Simulation summary

Formula  Space group  Case  Theory  Difference in optical absorption threshold between polarizations including spin-orbit interaction [eV]  α_SOC(589 nm) [per μm]  Upper limit of solar power conversion efficiency (PCE) for a 500 nm film with SOC included [%]  Independent-particle electronic dielectric constant ε∞ with SOC  Abbe number including spin–orbit coupling
orthorhombic perovskite bismuth indate  Pna2_1  gap: HSE06, wavelength: 589, thickness: 500  r²SCAN with spin-orbit coupling, by independent particles and with the shift to HSE06's gap  0.00  0  0.1  5.35  16.2